We ran MN12-SX on intermetallic MnFeAl₂ [P4/mmm] (+2% equibiaxial strain in (100)) and found that its average DOS within approximately ±0.2 eV of the Fermi level is 0.310 states/eV per atom, its spin polarisation near the Fermi level is -25.79 % and its maximum atom-resolved spin moment is 3.370 μ_B. When Li2CaMgBrCl5 [P1] is calculated with optB88-vdW, the atomic volume is 22 Å³ per atom. When LiHg₂BSe₄ [I-4] (+3% equibiaxial strain in (001)) is calculated with DFT-PBEsol, the atomic volume is 23 Å³ per atom. We ran PET-OMat-S (machine-learned potential) on HfTaSi (hafnium tantalum silicide) [Ima2] (constrained to the HfZrSi lattice) (remark: without LO-TO splitting) and found that its highest-frequency Γ mode without LO–TO splitting is 334 1/cm.